B$_{2}$Ce$_{3}$Cl$_{3}$O$_{6}$ (space group P6$_{3}$/m) was studied in r²SCAN+U, where its bandgap pressure coefficient α$_{P}$ equals -7.2 meV/GPa, its theoretical band-gap deformation potential dE_g/d ln V equals 0.47 eV, its theoretical a$_{V}$ (lowest direct gap) equals 0.47 eV, its slope of ln(magnetic moment) vs. ln(volume) equals 0.04 and its bulk modulus B equals 65.7 GPa. Within r2SCAN, Cu$_{2}$SSeTeZr (space group C2/m) is found to have a bandgap pressure coefficient α$_{P}$ of -75.9 meV/GPa, a theoretical band-gap deformation potential dE_g/d ln V of 2.80 eV, a theoretical a$_{V}$ (lowest direct gap) of 1.53 eV and a bulk modulus B of 36.9 GPa.